{"formula": "amorphous In-Ga-O with In:Ga = 1:5", "case": "Ga atom (bonded to 5 O; 3.82 Å from the defect) at interstitial H (charge -1; as H on metal; nearest metals Ga at 1.5 Å, Ga at 2.3 Å, Ga at 2.9 Å, Ga at 3.3 Å and In at 3.4 Å)", "xc": "r2SCAN meta-GGA", "remark": "not checked against measurements; a learned potential made the glass; usually not the lowest form at this charge; without the cell's charged background, about 0.2 eV higher per unit of positive charge; with the core hole its sign may differ", "ΔEB(Ga 1s, initial state) with respect to the pristine-film Ga average [eV]": -0.20, "initial-state Ga 1s core-level binding energy shift relative to the same atom in the defect-free structure [eV]": 0.04}
{"formula": "amorphous Ga-Zn-O with Ga:Zn = 5:1", "case": "Ga atom (neighbours O at 1.83, 1.83, 1.87 and 1.90 Å; nearest metal Ga at 2.89 Å; 3.46 Å from the defect) at interstitial H (charge +1; as a hydroxyl; nearest metals Ga at 2.3 Å, Ga at 2.4 Å, Ga at 2.6 Å, Zn at 2.6 Å and Ga at 3.1 Å)", "xc": "r2SCAN meta-GGA", "remark": "not checked against measurements; a learned potential made the glass; without the cell's charged background, about 0.2 eV higher per unit of positive charge; with the core hole its sign may differ", "ΔEB(Ga 1s, initial state) with respect to the pristine-film Ga average [eV]": 0.64, "initial-state Ga 1s core-level binding energy shift relative to the same atom in the defect-free structure [eV]": 0.37}